Simulation summary

Within DFT (r2SCAN), FeRh2Cu (P4/mmm, no. 123) is found to have a ρλ along the worst axis of 58.8 ×10⁻¹⁶ Ω m². Ba2CePtO6 (Fm-3m) was studied in r²SCAN + spin-orbit coupling, where its spin splitting ΔE_VB equals 0.00 meV, its VB spin-splitting coefficient α equals 0.00 eV Å, its conduction-band spin splitting Δ_c equals 0.00 meV and its conduction band spin splitting parameter α_c equals 0.00 eV Å. ZnPtF6 (R-3, no. 148) was studied in DFT (r2SCAN), where its hole effective mass m_h* in the (001) plane equals 4.7 m_e and its hole effective mass along [001] equals 2.9 m_e. VMnNi2 (P4/mmm) was studied in DFT (r2SCAN), where its total magnetic moment per atom equals 0.46 Bohr magnetons per atom.